Simulation summary

ScRhCuSi2 [I-4m2]; PET-OMAD-S (machine-learned potential); lowest optical phonon at the zone centre (negative if imaginary): 133.4 cm⁻¹
ScV4Ru5 [P4/mmm]; PBEsol; lowest optical phonon at the zone centre (negative if imaginary): 70.14 cm⁻¹
RuNi2Cu2 [R-3m]; PBEsol; lowest optical phonon at the zone centre (negative if imaginary): 79.73 cm⁻¹
Y3ZnGa2 [P-3m1]; PBEsol; lowest optical phonon at the zone centre (negative if imaginary): 59.16 cm⁻¹
Rb4NiO4 [C2/m]; PBEsol; lowest optical phonon at the zone centre (negative if imaginary): 70.43 cm⁻¹
SrMg2InSn [I4mm]; PET-MAD-S 1.6 (machine-learned potential); lowest optical phonon at the zone centre (negative if imaginary): 67.98 cm⁻¹
FeCoPdNi [P4mm]; PBEsol; lowest optical phonon at the zone centre (negative if imaginary): 120.9 cm⁻¹
Ru2RhCoAl4 [R3m]; SevenNet-0 (machine-learned potential); lowest optical phonon at the zone centre (negative if imaginary): 82.64 cm⁻¹